DFT results

crystal  system  functional  remark  result
a single Au adatom on Ag(111) under 1.5% of biaxial compression  -  RPBE  not checked against measurements  hopping barrier along the easiest diffusion direction 0.070 eV
N_O defect near the Al₂SiO₅-on-GaN(0001) interface  z = 0.8 Å into the a-Al₂SiO₅ from interface 1, GaN Ga face (0001) against amorphous Al₂SiO₅, coordinated by 2 Al and 1 Ga  DFT-HSE06  one site in one model; this method missed its lab check  isotropic N-14 hyperfine coupling constant of the atom with the largest spin density, charge state +2 43.6 MHz